Simulation summary

polar o-phase (Pca21) HfO₂ (111) film with 5 layers of metal ions and vacuum on both sides, polarization along c, HCl adsorbed on both sides, 3 per side per 45 Å² surface cell; r²SCAN+rVV10 (remark: not checked against measurements; includes the effect of the field from its faces' net charge); excess stress per face along the cell's 7.11 Å edge (positive if tensile) -3.72 N/m; excess stress per face perpendicular to the cell's 7.11 Å edge (positive if tensile) -2.13 N/m; magnitude of the shear excess stress per face along the cell's 7.11 Å edge 0.57 N/m
bare Au(111), recoil ejection of Au from the surface, kick along the outward normal to the Au atom, which has 9 Au-Au bonds to the surface and is outermost, 0.87 nm² cell at 0 K, one trajectory after a recoil of 4.587 eV; r²SCAN molecular dynamics; kinetic energy of the Au along the normal (at 24.65 fs) 4.36 eV; kinetic energy of the Au along the normal (at 51.46 fs) 3.79 eV; kinetic energy of the Au along the normal (at 75.64 fs) 3.14 eV; kinetic energy of the Au along the normal (at 108.41 fs) 2.28 eV; kinetic energy of the Au along the normal (at 144.41 fs) 1.53 eV; kinetic energy of the Au along the normal (at 192.41 fs) 0.90 eV